Calculated properties

- freestanding rutile-type TiO2 (P42/mnm) nanosheet with (001) faces and a thickness of 10 cation layers, 2×2 cell, with 2 NH3 taken up on each face per 84 Å² cell: r²SCAN+rVV10 (remark: not checked against measurements) surface stress along the 9.17 Å cell edge (tensile positive) 0.30 N/m, surface stress perpendicular to the 9.17 Å cell edge (tensile positive) 0.30 N/m, absolute value of the shear surface stress τ_xy with x parallel to the 9.17 Å lattice vector 0.05 N/m